Computed values

Formula  Case  Theory  Remark  Molecular adsorption energy (negative if bound) [eV]
clean TiN(100) surface  aniline adsorbed, 1.16 nm² supercell  r²SCAN+rVV10  not checked against measurements  -1.35
bare C54-TiSi2(001)  tricarbonyl(trimethylenemethane)ruthenium adsorbed on a full inhibitor layer of pyridine (bound by pyridine → C5H4N* + H*; 3.8 per nm²), less one molecule per cell,, 1.57 nm² cell  optB88-vdW//r²SCAN+rVV10  not checked against measurements; the slab has a lower form  -0.83
bare Cu(111) slab  MoCl5 adsorbed, 0.88 nm² supercell  rev-vdW-DF2//r²SCAN+rVV10  this method missed its lab check on desorption  -2.63
bare Ru(0001) slab  tricarbonyl(trimethylenemethane)ruthenium adsorbed on a full inhibitor layer of ethanol (bound by EtOH → C2H5O* + ½ H2; 5.7 per nm²), 1.57 nm² supercell  optB88-vdW//r²SCAN+rVV10  not checked against measurements; it binds more strongly between the inhibitors  -0.57
a-HfO2 slab with 6.7 surface OH per nm²  dichlorobis(cyclopentadienyl)hafnium adsorbed on a full inhibitor layer of acetic acid (bound by AcOH + OH* → C2H3O2* + H2O; 6.7 per nm²), 1.19 nm² supercell  ωB97M-V//r²SCAN+rVV10  not checked against measurements; one patch of a glass that a learned potential made  -1.06
bare W(110) slab  Mo(CO)6 adsorbed on a full inhibitor layer of acetic acid (bound by AcOH → C2H3O2* + ½ H2; 7.4 per nm²), less one molecule per cell,, 1.48 nm² supercell  rev-vdW-DF2//r²SCAN+rVV10  not checked against measurements  -0.31
a-SiO2 slab with 4.1 surface OH per nm²  tetrakis(dimethylamido)titanium adsorbed on a full inhibitor layer of acetic acid (bound by AcOH + OH* → C2H3O2* + H2O; 3.4 per nm²), 1.45 nm² supercell  optB88-vdW//r²SCAN+rVV10  not checked against measurements; one patch of a glass that a learned potential made; the slab has a lower form  -0.98
bare Mo(110) slab  MoCl5 adsorbed on a full inhibitor layer of isopropanol (bound by iPrOH → C3H7O* + ½ H2; 3.9 per nm²), less one molecule per cell,, 1.54 nm² supercell  rev-vdW-DF2//r²SCAN+rVV10  not checked against measurements; the inhibitors move aside, over an unknown barrier  -4.98
model native oxide of Mo: a-MoO3, 4.1 OH nm⁻²  HfCl4 adsorbed on a full inhibitor layer of aniline (bound by aniline + OH* → C6H6N* + H2O; 2.7 per nm²), less one molecule per cell,, 1.46 nm² supercell  HSE06-D3(BJ)//r²SCAN+rVV10  not checked against measurements; one patch of a glass that a learned potential made  -1.18
a-InGaZnO4 slab with 6.9 surface OH per nm²  tetrakis(dimethylamido)hafnium adsorbed, 1.16 nm² supercell  rev-vdW-DF2//r²SCAN+rVV10  not checked against measurements; a lower, reacted state exists; one patch of a glass that a learned potential made; the slab has a lower form  -2.37
amorphous Al2O3 with 7.2 OH per nm²  bis(cyclopentadienyl)dihydridomolybdenum adsorbed on a full inhibitor layer of acetylacetone (enol) (bound by Hacac + OH* → C5H7O2* + H2O; 3.6 per nm²), less one molecule per cell,, 1.11 nm² cell  rev-vdW-DF2//r²SCAN+rVV10  not checked against measurements; one patch of a glass that a learned potential made; the slab has a lower form  -0.59
amorphous Si3N4 with 4.3 NH2 and 4.3 NH per nm²  tetrakis(dimethylamido)hafnium adsorbed on a full inhibitor layer of HCOOH (bound by HCOOH + NH2* → CHO2* + NH3; 4.3 per nm²), 1.16 nm² cell  ωB97M-V//r²SCAN+rVV10  not checked against measurements; one patch of a glass that a learned potential made; the slab has a lower form  -1.11
Si(100)-(2×1), with one H on each dimer atom  GeH4 adsorbed, 1.18 nm² cell  HSE06-D3(BJ)//r²SCAN+rVV10  not checked against measurements  -0.29
hydroxylated monoclinic ZrO2 (-111) surface with a bridging OH density of 4.5 nm⁻²  H2O adsorbed on a full inhibitor layer of butanal (bound by butanal + H* → C4H9O*; 3.0 per nm²), 1.33 nm² supercell  optB88-vdW//r²SCAN+rVV10  r2SCAN+rVV10 missed its lab check on layers' densities and losses  -1.24
AlN(0001) slab in which three of every four top aluminum atoms carry NH2 and the fourth carries NH3  trichloro(cyclopentadienyl)hafnium adsorbed, 1.00 nm² supercell  r²SCAN+rVV10  not checked against measurements; the polar slab has an unscreened field  -0.65
SiC (4H polytype, (0001) surface, one H bound to each top Si)  bis(cyclopentadienyl)ruthenium adsorbed, 0.98 nm² supercell  rev-vdW-DF2//r²SCAN+rVV10  not checked against measurements; on the hexagonally stacked one of this polytype's two terraces  -0.38
bare Co(0001)  HfCl4 adsorbed on a full inhibitor layer of butanal (bound by butanal → C4H7O* + ½ H2; 6.1 per nm²), 1.47 nm² cell  optB88-vdW//r²SCAN+rVV10  not checked against measurements  -0.47
a-TiO2 slab with 4.1 surface OH per nm²  tricarbonyl(trimethylenemethane)ruthenium adsorbed on a full inhibitor layer of acetic acid (bound by AcOH + OH* → C2H3O2* + H2O; 4.1 per nm²), less one molecule per cell,, 1.46 nm² supercell  optB88-vdW//r²SCAN+rVV10  not checked against measurements; one patch of a glass that a learned potential made  -0.98
bare Pt(111) slab  MoCl5 adsorbed on a full inhibitor layer of aniline (bound by aniline → aniline*; 1.8 per nm²), 1.67 nm² supercell  optB88-vdW//r²SCAN+rVV10  not checked against measurements  -2.27
Si0.5Ge0.5(100)-(2×1), with one H on each dimer atom  HfCl4 adsorbed, 1.22 nm² cell  r²SCAN+rVV10  not checked against measurements; one random arrangement of the alloy  -0.51